With r²SCAN+rVV10, we obtain for a 3-atom Nb cluster on bare β-Si3N4(0001) (lowest heaped or upright form) (remark: the surface is metastable, as it has a lower form) a closest Nb···Nb contact within the cluster of 2.27 Å, a minimum distance to surface N atoms of 2.00 Å, a net Bader charge of the cluster of 2.23 e, a Hirshfeld net spin population N↑ − N↓ of the cluster of 0.4 Bohr magnetons and an adhesion energy relative to the free cluster frozen in its supported geometry (positive = bound) of 10.05 eV.